Computed values

[r2SCAN+rVV10] ScSe (space group Cmcm): 3d-projected local density of states at the Fermi level per eV per scandium atom = 0.70, 4p-projected local density of states at the Fermi level per eV per selenium atom = 0.068
[DFT-r2SCAN] LiCo6P4 (space group P-6m2): magnetic moment per atom = 0.00 μB/atom
[DFT-r2SCAN] LaHfSbO6 (space group P-31c): Vzz(O) = 7.04 ×10²¹ V/m², EFG asymmetry (O) = 0.24, absolute value of eQV_zz/h at the oxygen nucleus = 4.36 MHz, max. NQR freq. (O) = 1.29 MHz
[DFT-r2SCAN] Ti2CrRu (space group P4/mmm): net magnetization = 0.34 T, electron spin polarisation at εF = -79 %
[DFT-r2SCAN] Ag3Cd4 (space group Immm): ħω_p = 8.71 eV, root-mean-square Fermi velocity = 15.2 ×10⁵ m/s, electrical resistivity times electron MFP = 10.0 ×10⁻¹⁶ Ω m², ħω_p,min = 8.50 eV, max. plasma freq. = 8.87 eV, resistivity × MFP along the best axis = 9.76 ×10⁻¹⁶ Ω m²
[DFT-r2SCAN] Mg3AgZn8 (space group R3m): ε2 at 3 eV excluding the intraband (Drude) term = 12, ε2 at 5 eV excluding the intraband (Drude) term = 2.3
[DFT-r2SCAN] Sc6Pt5Sn (space group P2/m): ΔEf = -1.17 eV atom⁻¹
[DFT-r2SCAN] Y2ScRhPd2Sn3 (space group Amm2): Rh–Sn nearest-neighbor distance = 2.71 Å, Pd–Sn nearest-neighbor distance = 2.79 Å, Sc–Pd nearest-neighbor distance = 2.94 Å, Y–Pd nearest-neighbor distance = 3.00 Å
[DFT-r2SCAN] Rb2Mo2O7 (space group Ama2): distance to the convex hull = 6 meV atom⁻¹, cohesive energy (E_coh) = 5.21 eV atom⁻¹, calculated density = 4.00 g cm⁻³
[DFT-HSE06] RbKPtC2 (space group P3m1): calculated smallest direct band-gap energy Eg,dir = 1.73 eV, calculated band gap including spin-orbit coupling = 1.40 eV, calculated min. direct gap (incl. SOC) = 1.42 eV
[DFT-r2SCAN] ordered CaAu2In0.5Ga1.5 (space group P-4m2): ε2 at 0.5 eV excluding the intraband (Drude) term = 98, ε2 at 0.75 eV excluding the intraband (Drude) term = 48, ε2 at 1 eV excluding the intraband (Drude) term = 30, ε2 at 1.25 eV excluding the intraband (Drude) term = 21, ε2 at 1.5 eV excluding the intraband (Drude) term = 16, ε2 at 2 eV excluding the intraband (Drude) term = 20
[DFT-r2SCAN] ScPdPtAu (space group I-4m2): ε2 at 0.5 eV excluding the intraband (Drude) term = 3.3, ε2 at 0.75 eV excluding the intraband (Drude) term = 5.8, ε2 at 1 eV excluding the intraband (Drude) term = 14, ε2 at 1.25 eV excluding the intraband (Drude) term = 18, ε2 at 1.5 eV excluding the intraband (Drude) term = 26, ε2 at 2 eV excluding the intraband (Drude) term = 26
[DFT-HSE06] Mo2SbSe2 (space group P2_1/m): calculated band gap Eg = 0.00 eV
[DFT-r2SCAN] Mg2MnB6 (space group Pbam): fractional change in magnetic moment per fractional change in volume = 1.42, B = 173 GPa
[r2SCAN+rVV10] C11H10BrNO2 (space group P2_1): absolute value of eQV_zz/h at the bromine nucleus = 506 MHz, max. NQR freq. (Br) = 253 MHz
[r2SCAN+rVV10 shifted to the HSE06 gap] BaIn2P2 (space group P2_1/c): long-wavelength refractive index = 3.26, electronic part of the relative permittivity (εel) = 10.6, 589 nm refractive index = 4.22, long-wavelength Δn = 0.145, birefringence Δn at 589 nm = 0.473, direct optical absorption onset E_onset at 1 μm⁻¹ = 1.95 eV